r²SCAN+rVV10 predicts that the reaction NH3(g) + CH3* → NH2* + CH4(g) (exchange with a surface group; the molecule's H atom bonds to the surface group's C atom, and the rest of the molecule stays on the surface) at a surface Ga atom on otherwise H-covered GaN(0001) surface at +3.0% biaxial in-plane strain (0.75 ML H coverage, H on an adjacent Ga, 1.11 nm² surface cell) has a zero-point vibrational energy (ZPVE) correction to the barrier height, measured from the adsorbed state of -0.17 eV, a zero-point vibrational contribution to the energy of the activated complex, relative to the separated reactants of -0.03 eV, a ZPE correction to the adsorption energy of the unreacted adsorbed state of 0.14 eV and a zero-point vibrational contribution to the energy of reaction, from isolated reactants to isolated products of 0.04 eV.
r²SCAN+rVV10 predicts that the etch step ClF3(g) → ClF (near the surface, with no covalent bond to it) + F (held as an anion, near the surface but with no covalent bond to it) + F (on the site's own Si), with the surface's Si-Si parted (the first reaction of ClF3 near the Si-Si dimer bond of (*Si)2(*SiCl)SiCl) on Si(100)-(2×1), with one Cl on each dimer atom (1.18 nm² cell) has a ZPE correction to E_a (adsorbed state → TS) of -0.04 eV, a zero-point energy difference, transition state minus isolated reactants of -0.02 eV and a zero-point energy correction to the adsorption energy prior to reaction of 0.01 eV.
r²SCAN+rVV10 predicts that the reaction O-SbCl2* + H2S → O-SbCl(SH)* + HCl (co-reactant's ligand exchange; following O-H* + SbCl3 → O-SbCl2* + HCl; the grafted Sb is bonded to one O of the surface) on α-cristobalite SiO2(101) with 4.9 single silanols per nm² (1.63 nm² cell) has a zero-point vibrational energy (ZPVE) correction to the barrier height, measured from the adsorbed state of -0.03 eV, a zero-point vibrational contribution to the energy of the activated complex, relative to the separated reactants of 0.03 eV, a ZPE correction to the adsorption energy of the unreacted adsorbed state of 0.06 eV and a zero-point vibrational contribution to the energy of reaction, from isolated reactants to isolated products of 0.00 eV.
r²SCAN+rVV10 gives the etch step (*N)2(*NH)ZrF + HF(g) → (*N)2ZrF2···*NH2 (HF adding across the Zr-N back bond (to *NH); Zr in place of the reacting Si atom; the site also has a dative bond to *NH) on β-Si3N4(0001) with NH2 and NH coverages of 6.0 and 6.0 nm⁻² (1.50 nm² surface cell) a ZPE correction to E_a (adsorbed state → TS) of 0.02 eV, a zero-point energy difference, transition state minus isolated reactants of 0.06 eV, a zero-point energy correction to the adsorption energy prior to reaction of 0.04 eV and a ΔZPE of reaction, from isolated reactants to product of 0.16 eV.
r²SCAN+rVV10 gives the reaction O-AlEt2* + H2O → O-AlEt(OH)* + C2H6 (co-reactant's ligand exchange; following O-H* + AlEt3 → O-AlEt2* + C2H6; the grafted Al is bonded to two O of the surface) on hydroxylated monoclinic HfO2(001), with 7.6 bridging OH per nm² (1.06 nm² cell) a ΔZPE (adsorbed reactants → transition state) of -0.07 eV, a zero-point correction to E_TS − E(separated reactants) of 0.03 eV, a ZPE correction to the pre-reaction adsorption energy of 0.10 eV and a vibrational zero-point energy of the separated products relative to the separated reactants of 0.11 eV.
r²SCAN+rVV10 gives the reaction SiH2* → SiH* + H* (decomposition of an adsorbed fragment; the group's H moves to a surface Ge atom that is bonded to its site) bridging neighbouring atoms of two dimers in one row (Ge and Ge) on otherwise clean Ge(001)-2×1 with an in-plane strain of −3.0% (2.41 nm² surface cell) a ZPE contribution to the activation energy of -0.09 eV.